Crystal  Space group  System  Functional  Remark  Result
bare Ni(111)  -  O atom (in C5MoO5; bonded to C and Mo) of reacted Mo(CO)6 (split into C5MoO5 (on Ni) and CO (on Ni)), coverage 1.20 per nm²  r2SCAN on r2SCAN+rVV10 geometries  other products may be lower  Bader atomic charge q(O) in the electronic ground state -1.15 e; O Bader charge (core-hole state, incl. hole charge) -0.75 e; extra electrons in the adsorbate's Bader volumes with the core hole relative to the ground state (overestimate of charge transfer) 0.99
baddeleyite (ZrO<sub>2</sub>)  -  complex formed by Sr on the Zr site and Ga on the Zr site, in the q = -3 charge state  r2SCAN  -  Bader effective charge of an individual O atom at a distance of 1.0 Å from the defect center -1.31 e; Bader effective charge of an individual O atom at a distance of 2.2 Å from the defect center -1.31 e; Bader effective charge of an individual O atom at a distance of 2.3 Å from the defect center -1.31 e; Bader effective charge of an individual O atom at a distance of 2.6 Å from the defect center -1.35 e; Bader effective charge of an individual Zr atom at a distance of 2.9 Å from the defect center 2.63 e; Bader effective charge of an individual Zr atom at a distance of 3.0 Å from the defect center 2.65 e
hydroxylated anatase TiO<sub>2</sub>(001) surface (4.7 terminal OH/nm²)  -  O atom (bonded to H and C; accepting an H bond from O, donating 2 H bonds to O) of intact adsorbed acetylacetone (enol), at a coverage of 0.78/nm²  r2SCAN on r2SCAN+rVV10 geometries  the real surface's full reconstruction is left out  Bader atomic charge q(O) in the electronic ground state -1.23 e; O Bader charge (core-hole state, incl. hole charge) -0.74 e; extra electrons in the adsorbate's Bader volumes with the core hole relative to the ground state (overestimate of charge transfer) 0.11
amorphous Si<sub>3</sub>N<sub>4</sub> with surface densities of 4.3 F per nm² and 4.3 NH per nm²  -  O atom (bonded to N of the surface) of reacted O3 (split into O (on N) and O2 (on Si)), at a coverage of 0.86/nm²  r2SCAN on r2SCAN+rVV10 geometries  one small patch, and a learned potential made the glass; the surface is metastable, as it has a lower form; other products may be lower; less sure, as electrons probably drifted into a level that the hole pulls down  O Bader charge (core-hole state, incl. hole charge) -0.27 e; extra electrons in the adsorbate's Bader volumes with the core hole relative to the ground state (overestimate of charge transfer) 0.56
am-SiO<sub>2</sub> with a surface concentration of 4.1 Si-CH<sub>3</sub> moieties per nm²  -  O atom (in NO; bonded to N, and to Si of the surface) of reacted NO (turned into CH3NO (with CH3 from the slab, on Si)), at a coverage of 0.69/nm²  r2SCAN on r2SCAN+rVV10 geometries  one small patch, and a learned potential made the glass; other products may be lower  Bader atomic charge q(O) in the electronic ground state -0.98 e; O Bader charge (core-hole state, incl. hole charge) -0.57 e; ground-state local spin moment of O 0.12 Bohr magnetons; μ<sub>spin</sub>(O) with the core hole 0.04 Bohr magnetons; extra electrons in the adsorbate's Bader volumes with the core hole relative to the ground state (overestimate of charge transfer) 0.39
(10-10) surface of GaN with one NH<sub>2</sub> group bound to each outermost gallium atom and one hydrogen atom to each outermost nitrogen atom  -  O atom (in C2H3O2, which has no bond to the surface; bonded to C; accepting 2 H bonds from N; one of 2 alike) of reacted acetic acid (split into C2H3O2 (with no bond to the surface) and H (on N)), at a coverage of 1.01/nm²  r2SCAN on r2SCAN+rVV10 geometries  other products may be lower  Bader atomic charge q(O) in the electronic ground state -1.28 e; O Bader charge (core-hole state, incl. hole charge) -0.73 e; extra electrons in the adsorbate's Bader volumes with the core hole relative to the ground state (overestimate of charge transfer) 0.13; initial-state ΔBE(O 1s) range across like atoms (max − min) 0.14 eV
clean Al(111) surface  -  O atom (in C4O4W; bonded to C; one of 4 alike) of the adsorbed product of the step W(CO)5* → W(CO)4* + CO* (earlier: W(CO)6 dissociates at its bond to CO), at a coverage of 0.91/nm²  r2SCAN on r2SCAN+rVV10 geometries  the product may have lower forms  Bader atomic charge q(O) in the electronic ground state -1.14 e; initial-state ΔBE(O 1s) range across like atoms (max − min) 0.27 eV
wurtzite ZnO  P63mc  In on Zn's site next to Li on Zn's site, charge 0  r2SCAN  -  Bader effective charge of an individual O atom at a distance of 1.2 Å from the defect center -1.27 e; Bader effective charge of an individual O atom at a distance of 2.0 Å from the defect center -1.30 e; mean QTAIM charge q(O) of 2 atoms 2.7 Å from the centre of the defect -1.27 e; Bader effective charge of an individual Zn atom at a distance of 2.8 Å from the defect center 1.26 e; mean QTAIM charge q(O) of 2 atoms 3.1 Å from the centre of the defect -1.29 e; Bader effective charge of an individual O atom at a distance of 3.5 Å from the defect center -1.27 e